Q: What does PBE0-D3(BJ)/SMD//B3LYP-D4 with no outer waters give for the aqueous conversion of [In(NH2OH)(OH)(H2O)4]²⁺ (octahedral, singlet, ligand bound by 1 O on N, protonated at amine N) to [In(NH2OH)(OH)(H2O)4]²⁺ (octahedral, singlet, ligand bound by 1 amine N, protonated at O on N) (ligand, in any protonation state: hydroxylamine) (remark: not checked against measurements)?
A: The standard Gibbs energy change at 25 °C is 10.2 kJ/mol.

Task: estimate the ωB97M-V/SMD//B3LYP-D4 result for the combined attack of HF(aq) and H₃O⁺(aq) that cleaves the Si–N bond in silicon nitride modeled as the cluster SiF₃-NHSiH₃ (1 M pre-complexed etchant, +3 explicit H2O, associative route) (remark: this method missed its lab check; the vibrations don't confirm a saddle).
Answer: electronic energy of the first transition state relative to the separated reactants (Si-F forms and H transfer) -25.8 kJ/mol

Q: What does HSE06-D3(BJ)//r2SCAN+rVV10 give for the reaction [C4H9O3P]H* + HfI4 → [C4H9O3P]HfI3* + HI at a full inhibitor layer of butylphosphonic acid (bound by BuPO3H2 + OH* → PC4H10O3* + H2O; 3.4 per nm²) on a-SiO₂ (4.1 OH/nm²) (1.45 nm² supercell) (remark: not checked against measurements; a chelated product may be lower; one patch of a glass that a learned potential made; the slab has a lower form)?
A: The reaction energy (from the separated reactants to the adsorbed products) is -1.95 eV and the reaction energy (from the separated reactants to the separated products) is -1.26 eV.

Task: estimate the LAK on r2SCAN geometries result for a Ga atom (bonded to 4 O; 3.66 Å from the defect) at interstitial H (charge -1; as H on metal; nearest metals Ga at 1.6 Å, Ga at 2.5 Å, In at 2.7 Å, Ga at 2.9 Å and Ga at 3.4 Å) in amorphous In-Ga-Zn oxide (In:Ga:Zn = 1:4:1) (remark: such values missed their lab check; a learned potential made the glass; usually not the lowest form at this charge).
Answer: quadrupole coupling C_Q of ⁷¹Ga -7.9 MHz

Task: estimate the RPBE on r2SCAN geometries result for Si on C's site in Ti2AlC [P63/mmc] (remark: not checked against measurements).
Answer: solution energy (against bulk Si and diamond) 3.45 eV

Task: estimate the RPBE//rev-vdW-DF2 result for SiH2I adsorbed on Si-terminated ZrSi2(021) (axes c < a < b) (remark: the same calculation in rev-vdW-DF2 missed its lab check).
Answer: formation energy (against SiH4(g), HI(g) and H2(g)) -1.21 eV

Q: What does GGA-PBEsol give for the Σ17 (223)[1-10] symmetric tilt grain boundary in L12 Al3Sc (remark: not checked against measurements)?
A: The grain boundary energy is 0.799 J/m².

Task: estimate the HSE result for Sb on the Ga site (SbGa) in indium gallium zinc oxide (ZnInGaO₄) [R3m, No. 160] (ordered structure, neutral charge state) (remark: its small supercell probably lowers the symmetry).
Answer: on-site force constant of Sb (softest direction) 16.0 eV/Å², on-site force constant of Sb (intermediate direction) 17.0 eV/Å² and on-site force constant of Sb (stiffest direction) 20.1 eV/Å²

Task: estimate the rev-vdW-DF2 result for HNMe2 adsorbed on bare Ru(0001) (coverage 0.99 per nm², intact).
Answer: shortest bond from adsorbate N to surface Ru 2.24 Å

Q: What does r²SCAN give for titanium-doped Hf₀.₅Zr₀.₅O₂, monoclinic P21/c polymorph, 6.25% cation-site doping (in-plane cell vectors of the polar phase's (111) plane scaled by +1% biaxial strain, own orientation of lowest energy, one special quasi-random Hf₁₅Zr₁₅Ti₂O₆₄ cell) (remark: not checked against measurements)?
A: The calculated band gap (counting any defect levels) is 3.6 eV.

Task: estimate the r2SCAN+rVV10 result for N₂ on Si₀.₅Ge₀.₅(100) with mixed Si–Ge dimers, OH on the Si end and H on the Ge end, on alternate sides of the row (non-dissociative adsorption, θ = 0.82 nm⁻²) (remark: not checked against measurements; one random arrangement of the alloy).
Answer: adsorption energy (negative if bound) -0.15 eV

Q: What does ωB97M-V//r2SCAN+rVV10 give for the ligand transfer F* + GeCl4 → Cl* + GeFCl3, which hands Cl to a top Hf atom (originally bonded to 5 F and 3 O) on fluorinated (1̄11)-oriented slab of monoclinic HfO₂ with 18.3 × 10¹⁴ fluorine atoms per cm² (1.31 nm² surface cell) (remark: not checked against measurements; the starting site has a lower form; the surface is metastable, as it has a lower form)?
A: The adsorption energy before reaction (negative if bound) is -0.53 eV, the reaction energy (from the separated reactants to the adsorbed products, before desorption) is 0.07 eV and the reaction energy (from the separated reactants to the separated products, in the surface's lowest form found) is 0.48 eV.